Calculated properties

crystal  space group  case  method  remark  result  experiment
trigonal HfMoN2  P-3m1  -  PBEsol  -  mean Fermi velocity 3.892 10⁵ m/s  -
tetragonal MoAs2 (molybdenum diarsenide)  I4/mmm  -  r2SCAN+rVV10  doubtful  mean Fermi velocity 5.714 10⁵ m/s  -
tetragonal CaSnBi2  P4/mmm  -  LAK  doubtful  mean Fermi velocity 8.735 10⁵ m/s  -
cubic Ac (actinium)  Fm-3m  -  WC  doubtful  mean Fermi velocity 3.538 10⁵ m/s  -
cubic Mo3Pt  Pm-3m  -  SCAN  doubtful  mean Fermi velocity 6.634 10⁵ m/s  -
orthorhombic La3Sc  Imm2  uniaxial [010] strain of -2.4%  r2SCAN  -  mean Fermi velocity 2.060 10⁵ m/s; energy relative to the unstrained cell 2.856 meV/atom; uniaxial stress, positive in tension -1.042 GPa  -
trigonal AuGaTe2  P3m1  -  RPBE  doubtful  mean Fermi velocity 3.439 10⁵ m/s  -
hexagonal Ag2InSn  P-6m2  -  r2SCAN  doubtful  mean Fermi velocity 9.844 10⁵ m/s  -
tetragonal TiNbN2  P4/mmm  (110) plane strained biaxially by +0.8%  r2SCAN  doubtful  mean Fermi velocity 7.500 10⁵ m/s  -
hexagonal TaN (tantalum nitride)  P6_3/mmc  -  r2SCAN  doubtful  mean Fermi velocity 5.180 10⁵ m/s  -
hexagonal WSi2 (tungsten disilicide)  P6/mmm  -  PBE  doubtful  mean Fermi velocity 7.433 10⁵ m/s  -
hexagonal Cd2Bi  P6/mmm  lattice fixed to that of In2Bi  PBE  doubtful  mean Fermi velocity 8.293 10⁵ m/s  -
Ge  P63/mmc  -  r2SCAN  doubtful  mean Fermi velocity 13.11 10⁵ m/s  -
Ag  Fm-3m  -  optB86b-vdW  -  mean Fermi velocity 14.13 10⁵ m/s; shear modulus (Hill average) 31.87 GPa; Young's modulus (Hill average) 87.01 GPa; elastic constant C11 129.9 GPa; elastic constant C12 96.38 GPa; elastic constant C44 48.90 GPa  shear modulus = 30 GPa (polycrystal, annealed, commercial purity), Young's modulus = 76 GPa (fcc, annealed), C11 = 119 GPa (single crystal), C12 = 93.4 GPa (A1, single crystal, 298 K, adiabatic), C44 = 46.1 GPa (single crystal)
quaternary Heusler RuFeCoSi  -  -  r2SCAN  -  mean Fermi velocity 5.951 10⁵ m/s; largest spin moment on one atom 3.090 μB  -
CuAl  P4/mmm  -  r2SCAN  doubtful  mean Fermi velocity 8.694 10⁵ m/s  -
monoclinic AuGaSSe  Cm  (001) plane strained biaxially by +1%  PBEsol+D3(BJ)  -  mean Fermi velocity 2.621 10⁵ m/s  -
cubic SnPb  Fm-3m  -  PBE  doubtful  mean Fermi velocity 14.30 10⁵ m/s  -
trigonal MoSiC2  P3m1  ε_biax = +3% in the (10-10) plane, all other strains zero  r2SCAN  -  mean Fermi velocity 3.506 10⁵ m/s; energy relative to the unstrained cell 33.34 meV/atom; mean in-plane stress, positive in tension 14.30 GPa  -
hexagonal Hg (mercury)  P6/mmm  uniaxial [0001] strain of +1.6%  PBE+D3  -  mean Fermi velocity 9.884 10⁵ m/s  -
rhombohedral LiAlPI  R3m  -  PBEsol  -  mean Fermi velocity 2.734 10⁵ m/s  -
cubic Pd2AgCu  Fm-3m  -  r2SCAN  -  mean Fermi velocity 3.728 10⁵ m/s  -
SrPb3  Pm-3m  -  r2SCAN  doubtful  mean Fermi velocity 5.493 10⁵ m/s  -
InGaNSb  R3m  -  PBEsol  doubtful  mean Fermi velocity 4.093 10⁵ m/s  -